DFT results

- the reaction SiH3SiH2SiH2* → SiH2SiH2* + SiH3* on Si-terminated NbSi2(10-12): rev-vdW-DF2 (remark: this method missed its lab check) E_TS − E_IS, with the adsorbed reactant as initial state 0.23 eV
- reaction Ru(tmm)(CO)2* → Ru(tmm)(CO)* + CO* on Ru(10-15), tmm: trimethylenemethane: RPBE//rev-vdW-DF2 E_TS − E_IS, with the adsorbed reactant as initial state 0.02 eV
- the reaction Rh(CH3CH(CH2)CH3)(PF3)2* → Rh(CH3C(CH2)CH3)(PF3)2* + H* on Al/Rh-terminated RhAl(110): RPBE//rev-vdW-DF2 (remark: further bonds break past the saddle) E_TS − E_IS, with the adsorbed reactant as initial state 0.58 eV
- dissociation of adsorbed CH₃CH(CH₂)OH into adsorbed CH₃CH(CH)OH and H on Rh(111): rev-vdW-DF2 (remark: this method missed its lab check) E_TS − E_IS, with the adsorbed reactant as initial state 0.35 eV
- Ta(NH₂)F₅(ads) → Ta(NH)F₅(ads) + H(ads) on ε-TaN(101̄1) (N termination): rev-vdW-DF2 (remark: this method missed its lab check; a bond is so stretched that an adsorbate may be little more than its pieces; the barrier may be far too high, as the path may not begin at the reactant's lowest pose; further bonds break past the saddle) E_TS − E_IS, with the adsorbed reactant as initial state 1.71 eV
- CH₃CH₂CH₂C(ads) → CH₃CH₂CHC(ads) + H(ads) on hexagonal MoSi₂(101̄1) (Si termination): optB88-vdW//rev-vdW-DF2 (remark: the same calculation in rev-vdW-DF2 missed its lab check) E_TS − E_IS, with the adsorbed reactant as initial state 0.42 eV
- Al(CH₃CH(CH₂)CH₃)Cl* decomposition to Al(CH₃CH(CH₂)CH₃)* + Cl* on the aluminum-terminated (110) surface of Al₃Ti: rev-vdW-DF2 (remark: this method missed its lab check; the top lies below the separated reactants or products) E_TS − E_IS, with the adsorbed reactant as initial state 0.22 eV
- SiH₃I(ads) → SiH₂I(ads) + H(ads) on Si-terminated IrSi(011) (axes b < a < c): optB88-vdW//rev-vdW-DF2 (remark: the same calculation in rev-vdW-DF2 missed its lab check; the saddle has no imaginary mode on a rigid slab; it probably has a faster way to split; the saddle is mainly another motion than the bond's breaking) E_TS − E_IS, with the adsorbed reactant as initial state 0.02 eV, TS energy vs. gas-phase reactant -0.57 eV
- reaction MoCp(CO)2* → MoCp(CO)* + CO* on Mo(321): r2SCAN+rVV10//rev-vdW-DF2 (remark: the same calculation in rev-vdW-DF2 missed its lab check; the saddle has no imaginary mode on a rigid slab) E_TS − E_IS, with the adsorbed reactant as initial state 0.21 eV
- reaction Co(CO)3(NO)* → Co(CO)3* + NO* on Si-terminated CoSi2(111) precovered with 3.6 CO per nm², lateral cell area: 1.12 nm²: optB88-vdW//rev-vdW-DF2 (remark: the same calculation in rev-vdW-DF2 missed its lab check on clean surfaces' barriers; the path may rise further; only an estimate, as no saddle converged) E_TS − E_IS, with the adsorbed reactant as initial state 0.77 eV, TS energy vs. gas-phase reactant 0.15 eV
- dissociation of adsorbed CH₃N(C)CH₂ into adsorbed CH₃N(C)CH and H on W(110): rev-vdW-DF2 (remark: this method missed its lab check) E_TS − E_IS, with the adsorbed reactant as initial state 0.45 eV
- loss of one Cl atom from adsorbed SiClCH₃ to the surface, forming SiCH₃* and Cl*, on Si-terminated NiSi₂(111): rev-vdW-DF2 (remark: this method missed its lab check) E_TS − E_IS, with the adsorbed reactant as initial state 0.20 eV